First-principles data

Task: estimate the PBEsol result for NbAuAl₂ [P4/mmm] (-2% biaxial strain parallel to (100)) (remark: without LO-TO splitting).
Answer: ω_max(Γ) 353 cm^-1

Task: estimate the LDA result for NiAl3 [Pmmm] (remark: without LO-TO splitting).
Answer: ω_max(Γ) 385 cm^-1

Task: estimate the r2SCAN result for LaRu₂Si₂N [I4/mmm] (+3% [110] uniaxial strain, lateral dimensions fixed) (remark: without LO-TO splitting).
Answer: ω_max(Γ) 933 cm^-1

Task: estimate the PBEsol result for Ge2CN4 [Aea2] (remark: without LO-TO splitting).
Answer: ω_max(Γ) 2233 cm^-1

Q: What does SevenNet-0 (machine-learned potential) give for Sc₃Au₂Pt [P4/mmm] (remark: without LO-TO splitting)?
A: The ω_max(Γ) is 152 cm^-1.

Q: What does r2SCAN give for La₂FeZnO₆ [R3̄] (remark: doubtful; without LO-TO splitting)?
A: The ω_max(Γ) is 643 cm^-1.

Task: estimate the PBEsol result for K₂AgNbO₄ [I4̄] (with the lattice vectors of K₂NaNbO₄) (remark: without LO-TO splitting).
Answer: ω_max(Γ) 792 cm^-1

Task: estimate the PBEsol result for WMoRu2 [I4/mmm] (remark: without LO-TO splitting).
Answer: ω_max(Γ) 219 cm^-1

Task: estimate the HSE06 result for AgYScAl [F4̄3m] (remark: without LO-TO splitting).
Answer: ω_max(Γ) 249 cm^-1

Task: estimate the HISS result for Pd3Ge [Pm-3m] (on the lattice of Pd3Sn) (remark: without LO-TO splitting).
Answer: ω_max(Γ) 190 cm^-1

Q: What does PBEsol give for MoSbAs [C2/m] (remark: without LO-TO splitting)?
A: The ω_max(Γ) is 268 cm^-1.

Q: What does MACE-MPA-0 (machine-learned potential) give for ordered In₀.₈Ga₀.₂P [I4̄] (uniaxial [100] strain of -1.5%) (remark: without LO-TO splitting)?
A: The ω_max(Γ) is 328 cm^-1.

Q: What does PET-MAD-S 1.6 (machine-learned potential) give for ScAu₃Al₂ [P4/mmm] (remark: without LO-TO splitting)?
A: The ω_max(Γ) is 248 cm^-1.

Q: What does LDA give for Cs₂K₂ZnBi₂ [R3̄m] (remark: without LO-TO splitting)?
A: The ω_max(Γ) is 263 cm^-1.

Task: estimate the r2SCAN result for antifluorite K₂Te (remark: without LO-TO splitting).
Answer: ω_max(Γ) 113 cm^-1

Q: What does MACE-MPA-0 (machine-learned potential) give for Nb2BC [Amm2] (on the lattice of V2BC) (remark: without LO-TO splitting)?
A: The ω_max(Γ) is 800 cm^-1.